First-principles data

[r2SCAN] D03 TaW3, copper dissolved at low concentration: Cu solution enthalpy = 1.69 eV, solution enthalpy ΔH_sol of Cu at the solid solubility limit = 1.69 eV, Cu solute misfit volume ΔV = -2.4 Å3, excess of the dissolution enthalpy at saturation over its element-referenced value = 0.00 eV
[r2SCAN] Sr20Ta8O39 (P1, No. 1): modulus of elasticity in shear = 53 GPa, Young's modulus of elasticity = 137 GPa
[r2SCAN] Zr36TaGe17N18 (P-6m2): ΔE_f = -1.25 eV atom⁻¹
[r2SCAN] (210)-oriented cubic double perovskite Ba2YMoO6 surface: WF = 2.43 eV
[r2SCAN+rVV10] (100)-oriented Sc4C3 surface (I-43d, No. 220), atoms: as cut: semilocal ionization energy = 3.82 eV, semilocal electron affinity χ = E_vac − E_C = 3.39 eV
[r2SCAN+rVV10] Hg2Cd2ZnTe5 (I-4m2, No. 119), interstitial F atom (remark: may include the filling of a band): F binding energy (one added atom) = 2.24 eV
[HSE06] Mn3WO6 (R-3, No. 148): ΔE_f = -2.05 eV atom⁻¹
[r2SCAN+rVV10] BaThN2 (R-3m, No. 166): bulk modulus B = 120 GPa
[r2SCAN] Sc4Mg3Cu (Im-3m, No. 229), elements: metals: minimum swap energy ΔE_swap over pairs of unlike atoms = -0.67 eV
[r2SCAN] CaSO4 (P6_222, No. 180): density ρ = 2.56 g/cm^3, formation energy ΔE_cp relative to the most competing phases = 13 meV/atom, crystal binding energy relative to isolated atoms = 5.09 eV atom⁻¹; vs observed: density 2.61 g/cm³ (γ); CaSO4 (Cmcm): cohesive energy 2887.8 kJ/mol (298 K, enthalpy of atomisation at 298.15 K)
[r2SCAN] Ti3TaC2 (R-3m): total magnetic moment per atom = 0.00 μB per atom
[r2SCAN+rVV10] ZnPbBiAs (R3m, No. 160): cell volume per atom = 31.0 Å³ per atom
[r2SCAN] Na2AgF4 (P21/c) (remark: the magnetic order is undecided): total magnetic moment per atom = 0.14 μB per atom
[r2SCAN] KZrS2 (R-3m): cell volume per atom = 22.5 Å³ per atom
[r2SCAN] FeCo3Ga4 (P4/mmm, No. 123): density ρ = 8.88 g/cm^3, formation energy ΔE_cp relative to the most competing phases = 81 meV/atom, crystal binding energy relative to isolated atoms = 3.91 eV atom⁻¹, total density of states (TDOS) at E_F = 0.24 per eV per atom
[r2SCAN] Nd2NiRuO6 (P21/c): density ρ = 7.54 g/cm^3, formation energy ΔE_cp relative to the most competing phases = -14 meV/atom
[r2SCAN+rVV10] Nb2Se9 (P-1, No. 2): ΔE_f = -0.59 eV atom⁻¹
[band alignment (HSE06, as a correction to r2SCAN+rVV10)] (110)-oriented Rb2CdSnTe4 surface (I-42m, No. 121) (remark: about 2.1 eV more on a face of like energy): HSE06 driving force for water oxidation at pH 7 = -1.68 eV
[r2SCAN+rVV10] (0001)-oriented Eu2PBr2 surface (P-3m1, No. 164): surface energy = 0.10 J m-2
[r2SCAN] TaSi (Cmcm, No. 63): cell volume per atom = 15.1 Å³ per atom
[r2SCAN+rVV10] SrSn2As2 (R-3m, No. 166): bulk modulus B = 48 GPa
[r2SCAN] Ti3VC4 (Cmmm), dilute Se solute: solution energy of Se on the C site = 1.78 eV, solution energy of Se on the C site at saturation = 2.78 eV, ΔV per Se-for-C substitution = 14.4 Å3
[HSEsol] BaTeO3 (P2_1/m, No. 11): ΔE_f = -2.01 eV atom⁻¹
[r2SCAN+rVV10] (0001)-oriented In2S3 surface (R-3m, No. 166): surface energy = 0.14 J m-2